First-principles data

At the r2SCAN+rVV10 level, KNa2At3 (I4/mmm) shows a Bader partial charge averaged over K sites of 0.79 e, a Bader partial charge averaged over Na sites of 0.87 e and a Bader partial charge averaged over At sites of -0.84 e.

At the r2SCAN+rVV10 level, aluminium thiophosphate (AlPS₄) (I222) shows a valence-band separation E_v1 − E_v2 of 0.82 eV.

At the r²SCAN level, BiInSbO₆ (P4₂nm) shows a wavelength of the reflectance dip of 500 nm and a R_min at the reflectivity dip of 13 %.

At the r²SCAN level, Ta₅Cr₄Mn (P4/mmm) shows a mean Bader atomic volume of tantalum of 15.9 Å3, a mean Bader atomic volume of chromium of 13.3 Å3 and a mean Bader atomic volume of manganese of 14.1 Å3.

According to r2SCAN+rVV10, Mg₂P₂Se₆ (C2/m) has a linear pressure coefficient of E_g of -57.7 meV/GPa, a calculated derivative of the band gap with respect to ln V of 1.34 eV, a calculated slope of the minimum direct gap vs. ln(V/V_0) of 1.26 eV and an inverse volume compressibility of 23.3 GPa.

According to r²SCAN, Ca2In6Sn (P-3m1) has an In NQCC (absolute value) of 117 MHz, a highest ν_NQR(In) of 18.8 MHz, an EFG tensor eigenvalue V_zz for Sn of -5.93 ×10²¹ V/m² and an EFG asymmetry parameter η at the Sn site of 0.00.

According to r²SCAN, Pt₆AgIn₈ (R-3) has a density of states at the Fermi energy of 0.30 per eV per atom.

At the GW (G0W0 from r2SCAN) level, strontium tantalum gallium silicate (Sr₃Ga₃TaSi₂O₁₄) (P321) shows a calculated energy band gap of 6.70 eV.